- Rh3TlB2(0001) surface [R3m]: r2SCAN+rVV10 surface energy 0.81 J/m2
- Lu2HgS4 [Pnma], (101) surface: r2SCAN+rVV10 surface energy 0.84 J/m2
- Ba2CuAu(001) surface [Amm2]: PBE surface energy 0.26 J/m2
- KNa(N3)2 [C2/m], (10-1) surface: r2SCAN+rVV10 surface energy 0.35 J/m2
- CrTiO5(001) surface [P4/n], without spin polarization: r2SCAN+rVV10 surface energy 0.55 J/m2
- Mg3Pt4Zn(001) surface [P4/mmm]: r2SCAN surface energy 1.65 J/m2
- AcIr3B(100) surface [Pm-3m]: r2SCAN+rVV10 surface energy 1.99 J/m2
- PdBi(010) surface [Cmcm]: r2SCAN surface energy 0.47 J/m2
- CsCl-type PdBe(100) surface: r2SCAN surface energy 1.86 J/m2
- KBaPt4(100) surface [F-43m]: r2SCAN+rVV10 surface energy 1.36 J/m2
- LaRh2In(331) surface [Fm-3m]: PBE surface energy 0.94 J/m2
- ThRu [Pm-3m], (210) surface: PBE surface energy 0.98 J/m2
- BaAl4(100) surface [I4/mmm]: PBE surface energy 0.77 J/m2
- ThFe2Si2(103) surface [I4/mmm], without spin polarization: r2SCAN surface energy 1.90 J/m2
- BeZnAl6As8 [P3m1], (10-10) surface: r2SCAN surface energy 0.65 J/m2
- CaPt2Ge2 [P4/nmm], (001) surface: r2SCAN+rVV10 surface energy 1.37 J/m2
- LaThPa8(001) surface [P4/nmm]: r2SCAN surface energy 0.61 J/m2
- CeThO4(201) surface [P4/mmm]: r2SCAN+rVV10 surface energy 1.32 J/m2
- half-Heusler YNiBi [F-43m], (100) surface, another cut, no spin: r2SCAN+rVV10 (remark: may be polar) surface energy 1.42 J/m2
- BaCu4As2(10-14) surface [R-3m]: r2SCAN surface energy 0.66 J/m2
- Ba6PdPt2Te(001) surface [C2/m]: r2SCAN+rVV10 surface energy 0.38 J/m2
- BaNiN(100) surface [Pnma]: r2SCAN surface energy 0.50 J/m2
- Hf3P2(201) surface [Pnma]: r2SCAN surface energy 1.92 J/m2
- RaNiSi [P4/nmm], (001) surface, no spin: r2SCAN surface energy 0.26 J/m2
- Pd3In3Ga4 [Im-3m], (110) surface: r2SCAN+rVV10 surface energy 1.11 J/m2
- ThAuGe(10-11) surface [P63/mmc]: r2SCAN+rVV10 surface energy 1.50 J/m2
- orthorhombic CaZrO3 [Pnma], (100) surface: r2SCAN+rVV10 surface energy 1.58 J/m2
- Ta6C2N(11-21) surface [P-31m]: r2SCAN surface energy 2.79 J/m2
- Cu3Au-type NbIr3(110) surface: r2SCAN surface energy 3.30 J/m2
- SrPd5(11-21) surface [P6/mmm]: r2SCAN surface energy 1.36 J/m2
- ThCuSi [P63/mmc], (10-12) surface: r2SCAN surface energy 1.41 J/m2
- Hf2VIr3(01-12) surface [R-3m], same facet, different termination: r2SCAN surface energy 2.49 J/m2